Computed values

PtNi6 (No. 12) by PET-OMat-S (machine-learned potential) => Voigt–Reuss–Hill shear modulus 87.38 GPa, VRH Young's modulus 229.6 GPa, ν (Hill average) 0.314, longitudinal wave speed cL in a polycrystal 5.364 km s⁻¹, transverse elastic wave velocity in the polycrystal 2.793 km s⁻¹, θD from elastic constants 411.2 K
Mg2CdZnO4 (P3m1) by MACE-MPA-0+D3(BJ) (machine-learned potential) => Voigt–Reuss–Hill shear modulus 30.50 GPa, VRH Young's modulus 84.08 GPa, elastic stiffness constant C11 158.2 GPa, elastic stiffness constant C12 90.83 GPa, elastic stiffness constant C13 91.92 GPa, elastic stiffness constant C33 172.9 GPa
ordered AgBr0.75Cl0.25 (No. 221) by PBE => Voigt–Reuss–Hill shear modulus 8.32 GPa, VRH Young's modulus 23.32 GPa, alloy formation enthalpy from the Fm-3m parent compounds AgBr and AgCl 3.178 meV/atom, ν (Hill average) 0.402, longitudinal wave speed cL in a polycrystal 2.895 km s⁻¹, transverse elastic wave velocity in the polycrystal 1.171 km s⁻¹
Ga2Al4As2PSb3 (No. 6) by r2SCAN+D3(BJ) => Voigt–Reuss–Hill shear modulus 39.22 GPa, VRH Young's modulus 98.38 GPa, ω_max(Γ) of the simulation cell 421.2 cm⁻¹, alloy formation enthalpy from the Pm parent compounds Ga2Al4As3Sb3 and Ga2Al4P3Sb3 1.659 meV/atom, ν (Hill average) 0.254, empirical Vickers hardness estimate 5.922 GPa
ordered KCl0.6Br0.4 (No. 71) by PET-OMat-S (machine-learned potential) => Voigt–Reuss–Hill shear modulus 8.35 GPa, VRH Young's modulus 21.00 GPa
ordered Ga0.75Al0.25As0.125P0.625Sb0.25 (No. 6) by PET-OMAD-S (machine-learned potential) => Voigt–Reuss–Hill shear modulus 36.12 GPa, VRH Young's modulus 92.05 GPa, ω_max(Γ) of the simulation cell 407.4 cm⁻¹, alloy formation enthalpy from the R3m parent compounds Ga3AlAs3Sb and Ga3AlP3Sb 0.568 meV/atom
B1 YP by LDA => Voigt–Reuss–Hill shear modulus 65.99 GPa, VRH Young's modulus 161.1 GPa, elastic stiffness constant C11 237.3 GPa, elastic stiffness constant C12 25.59 GPa, elastic stiffness constant C44 47.63 GPa, ν (Hill average) 0.221
Ni5Ag2 (No. 12) by PET-OMat-S (machine-learned potential) => Voigt–Reuss–Hill shear modulus 42.92 GPa, VRH Young's modulus 117.8 GPa
ordered ScAuSn0.5Ge0.5 (No. 115) by PBEsol => Voigt–Reuss–Hill shear modulus 47.46 GPa, VRH Young's modulus 123.7 GPa, elastic stiffness constant C11 176.2 GPa, elastic stiffness constant C12 54.73 GPa
ordered In0.75Ga0.25Sb0.5P0.5 (No. 38) by r2SCAN+D3(BJ) => Voigt–Reuss–Hill shear modulus 28.98 GPa, VRH Young's modulus 74.66 GPa, ω_max(Γ) of the simulation cell 311.9 cm⁻¹, alloy formation enthalpy from the Amm2 parent compounds In3GaSb4 and In3GaP4 57.65 meV/atom, ν (Hill average) 0.288, empirical Vickers hardness estimate 4.376 GPa
LaNd3Zr4O14 (No. 166) by MACE-MPA-0 (machine-learned potential) => Voigt–Reuss–Hill shear modulus 84.99 GPa, VRH Young's modulus 217.8 GPa, ω_max(Γ) of the simulation cell 718.0 cm⁻¹, alloy formation enthalpy from the Fd-3m parent compounds Nd2Zr2O7 and La2Zr2O7 0.168 meV/atom, ν (Hill average) 0.281, longitudinal wave speed cL in a polycrystal 6.771 km s⁻¹
ordered Hg0.5Zn0.5Se0.5Te0.5 (No. 160) by PBE (remark: doubtful) => Voigt–Reuss–Hill shear modulus 14.72 GPa, VRH Young's modulus 39.50 GPa, elastic stiffness constant C11 59.94 GPa, elastic stiffness constant C12 31.67 GPa, elastic stiffness constant C13 28.65 GPa, elastic stiffness constant C33 78.99 GPa
ordered Li2Se0.25S0.75 (No. 221) by MACE-MPA-0 (machine-learned potential) => Voigt–Reuss–Hill shear modulus 29.95 GPa, VRH Young's modulus 70.20 GPa, ω_max(Γ) of the simulation cell 445.7 cm⁻¹, alloy formation enthalpy from the Fm-3m parent compounds Li2Se and Li2S 7.187 meV/atom, ν (Hill average) 0.172, longitudinal wave speed cL in a polycrystal 6.223 km s⁻¹
ordered Sn0.75Si0.25O2 (No. 3) by SevenNet-0+D3(BJ) (machine-learned potential) => Voigt–Reuss–Hill shear modulus 86.35 GPa, VRH Young's modulus 226.8 GPa, ω_max(Γ) of the simulation cell 755.1 cm⁻¹, alloy formation enthalpy from the Pbcn parent compounds SnO2 and SiO2 62.55 meV/atom, ν (Hill average) 0.313, longitudinal wave speed cL in a polycrystal 7.018 km s⁻¹
Ni3Zn2Sn2 (No. 12) by PET-OMat-S (machine-learned potential) => Voigt–Reuss–Hill shear modulus 27.20 GPa, VRH Young's modulus 74.59 GPa
Sc2SiGeO7 (Cm) by SevenNet-l3i5 (machine-learned potential) => Voigt–Reuss–Hill shear modulus 59.59 GPa, VRH Young's modulus 157.5 GPa, ω_max(Γ) of the simulation cell 1038 cm⁻¹, alloy formation enthalpy from the C2/m parent compounds Sc2Si2O7 and Sc2Ge2O7 3.356 meV/atom, ν (Hill average) 0.322, longitudinal wave speed cL in a polycrystal 7.819 km s⁻¹
ordered VTa0.5Nb0.5O4 (No. 44) by PET-OMat-S (machine-learned potential) => Voigt–Reuss–Hill shear modulus 83.08 GPa, VRH Young's modulus 219.1 GPa, ω_max(Γ) of the simulation cell 800.8 cm⁻¹, alloy formation enthalpy from the I41md parent compounds VNbO4 and VTaO4 0.266 meV/atom, ν (Hill average) 0.319, longitudinal wave speed cL in a polycrystal 7.202 km s⁻¹
Ru2AlGe (No. 123) by PET-OMAD-S (machine-learned potential) => Voigt–Reuss–Hill shear modulus 99.06 GPa, VRH Young's modulus 256.8 GPa, alloy formation enthalpy from the Pm-3m parent compounds RuGe and RuAl -55.38 meV/atom, ν (Hill average) 0.296, longitudinal wave speed cL in a polycrystal 5.999 km s⁻¹, transverse elastic wave velocity in the polycrystal 3.227 km s⁻¹
Ag3In4 (No. 38) by PET-OMat-S (machine-learned potential) => Voigt–Reuss–Hill shear modulus 7.91 GPa, VRH Young's modulus 22.46 GPa, ν (Hill average) 0.420
Mg2CdZn3O6 (No. 157) by PBE => Voigt–Reuss–Hill shear modulus 38.82 GPa, VRH Young's modulus 104.8 GPa, ω_max(Γ) of the simulation cell 561.2 cm⁻¹, alloy formation enthalpy from the P3m1 parent compounds CdZnO2 and MgZnO2 -10.22 meV/atom, ν (Hill average) 0.350, longitudinal wave speed cL in a polycrystal 5.887 km s⁻¹
ZrTa3C4 (No. 11) by MACE-MPA-0 (machine-learned potential) => Voigt–Reuss–Hill shear modulus 217.1 GPa, VRH Young's modulus 540.9 GPa
Na2Ba6BiSbO12 (No. 148) by MACE-MPA-0 (machine-learned potential) => Voigt–Reuss–Hill shear modulus 36.59 GPa, VRH Young's modulus 93.82 GPa, ω_max(Γ) of the simulation cell 575.7 cm⁻¹, alloy formation enthalpy from the R-3c parent compounds NaBa3BiO6 and NaBa3SbO6 -2.575 meV/atom, ν (Hill average) 0.282, longitudinal wave speed cL in a polycrystal 4.505 km s⁻¹
ordered CuIn0.25Ga0.75O2 (No. 164) by SevenNet-0+D3(BJ) (machine-learned potential) => Voigt–Reuss–Hill shear modulus 35.54 GPa, VRH Young's modulus 98.41 GPa, elastic stiffness constant C11 175.3 GPa, elastic stiffness constant C12 84.35 GPa, elastic stiffness constant C13 108.7 GPa, elastic stiffness constant C33 446.7 GPa
ordered In0.5Ga0.5S0.5Se0.5 (No. 8) by PET-OMAD-S+D3(BJ) (machine-learned potential) => Voigt–Reuss–Hill shear modulus 20.44 GPa, VRH Young's modulus 51.84 GPa